{"formula": "amorphous InGaZnO4 (cooled at 3 K/ps)", "case": "O atom (bonded to 1 Ga and 2 Zn; 2.81 Å from the defect) at interstitial H (charge +1; as a hydroxyl; nearest metals In at 2.3 Å, Zn at 2.4 Å, Zn at 2.4 Å, Ga at 2.7 Å and In at 2.8 Å)", "xc": "DFT (r2SCAN)", "remark": "such values missed their lab check; a learned potential made the glass; includes a lasting rearrangement of the glass", "¹⁷O C_Q [MHz]": 3.57, "η (EFG)": 0.07}
{"formula": "α-quartz SiO2", "sg": "P3_221, #154", "case": "As-N pair (As(Si)–N(O)), charge -1, spin 1/2, about C1 symmetry, nucleus: Si with 4 O at 1.60 to 1.63 Å, 3.08 Å from the atom with the most spin", "xc": "r²SCAN on HSE06 geometries", "remark": "this charge is never the stable one", "Voronoi spin population of the atom [electrons]": 0.001}
{"formula": "baddeleyite-type HfO2", "case": "interstitial F atom (F(i)), total magnetic moment 1 μB for q = 0 and 0 μB for q = -1, metastable configuration at q = 0", "xc": "hybrid DFT (HSE06)", "remark": "such energies were too low in their lab check", "Eem for electron capture at q = 0 (vertical, if radiative) [eV]": 2.82}